1. copper zinc silicon selenide in Pmn21, Pb-for-Zn substitution (Pb_Zn), substitution level 1/4: HSE06 computed largest energy gap near the Fermi level 1.824 eV, computed E_LUMO − E_HOMO 1.824 eV; vs experiment: undoped Cu2ZnSiSe4 (wurtz-stannite, Pmn21): band gap 2.2 eV (300 K, indirect)
2. Nb2PdS6 in C2/m: PET-OMat-S (machine-learned potential) (remark: doubtful: it includes the strain energy of another functional's geometry) formation energy per atom -0.80 eV/atom
3. LaIr2B2C in I4/mmm, (100) surface, 3.8 Å film: rev-vdW-DF2 computed E_gap 0.00 eV
4. WC-type SeZr (11-20), 15.9 Å slab: HSE06 electron affinity χ 3.17 eV
5. H3OBr, sheet: r2SCAN+D3(BJ)-ATM (remark: doubtful) VBM depth below vacuum 8.07 eV
6. Hf2N5TiZr2 in I4mm: PET-OMat-S (machine-learned potential) (remark: without LO-TO splitting) maximum zone-center phonon frequency (no LO-TO splitting) 602 cm⁻¹
7. BiCa2Pd2 (100) in C2/c, 14.6 Å slab: MACE-MPA-0 (machine-learned potential) specific surface energy 0.69 J m⁻²
8. MnFe4PtNi2 in Cm, (010) surface, 5.4 Å film: PBEsol average nearest-neighbour interatomic distance 2.340 angstrom, extent of the slab's atomic coordinates along the surface normal 4.839 angstrom, shortest interatomic distance 2.246 angstrom
9. Al4Mn, (110) film, thickness ≈ 9 Å, indexed as {210} in the underlying cubic cell, Tl substituted for the outermost Al: PBEsol density of states within about 0.2 eV of the Fermi energy 0.554 states/eV per atom, degree of spin polarisation around E_F -12.95 %, max. atomic spin moment m_s 1.835 μB
10. Ba7F12Cl2 in P-6, Te substituting for Cl (18-fold site), 1 in 4: r2SCAN (remark: doubtful) max. atomic spin moment m_s 0.745 μB
11. MoS2TaTe2 in Pm, sheet, 1 monolayer: HSE06 (remark: doubtful) work function φ 4.98 eV
12. GaInSSe in Pmn21: HSEsol computed E_gap 1.81 eV
13. Al2Ca4N in I41/amd: PBEsol density of states within about 0.4 eV of the Fermi energy 0.382 states/eV per atom, VRH shear modulus G 35.87 GPa, Young's modulus (Voigt–Reuss–Hill average) 86.54 GPa, elastic constant C11 94.34 GPa, elastic constant C12 32.85 GPa, elastic constant C13 28.66 GPa
14. Ga4PdPtSc2, (010) film, thickness: approx. 8 Å, indexing: ordered cell, substitution: In for outermost Ga: PBEsol average nearest-neighbour interatomic distance 2.597 angstrom, height difference Δz between the highest and lowest atoms 7.633 angstrom, distance from a substituted site to the nearest host atom in the film 2.638 angstrom
15. AlAu3Ga4Y2 in C222, Li-for-Ga substitution (Li_Ga) (site 3 of 3), substitution level 1/12: PBEsol density of states within about 0.4 eV of the Fermi energy 0.408 states/eV per atom
16. tin disulfide in I-42d, Sb-for-Sn substitution (Sb_Sn), substitution level 1/10: PBEsol net μ_spin per cell 0.999 μB, max. atomic spin moment m_s 0.123 μB
17. Cd3MgS4Te2Zn2 in Cm: PBEsol average electron effective mass 0.13 m0
18. CoH6La in R-3m, Ba-for-La substitution (Ba_La), substitution level 1/4: rMGGAC computed largest energy gap near the Fermi level 1.553 eV, computed E_LUMO − E_HOMO 0.000 eV
19. Y3Sc4InN8 in P-4m2, neutral Sc vacancy (site 1 of 3), 32-atom cell, from the pure elements: LDA (remark: doubtful: it includes the strain energy of another functional's geometry) E_f 9.41 eV
20. Fe2Ni5 (100) in C2/m, 15.0 Å slab: r2SCAN computed E_gap 0.00 eV
21. CoI3 in C2/m: HSE06 computed E_g^dir 1.716 eV
22. Al2AsIn3N4 (11-20) in R3m, 7.0 Å slab: PBEsol computed E_gap 0.27 eV
23. Ti3MoN2 in C2/m, (110) surface, 11.3 Å film: r2SCAN density of states within about 0.2 eV of the Fermi energy 0.661 states/eV per atom
24. Cl2SSnZn in Cmcm: r2SCAN+rVV10 (remark: doubtful: two programs disagree under rev-vdW-DF2) b lattice parameter 12.88 angstrom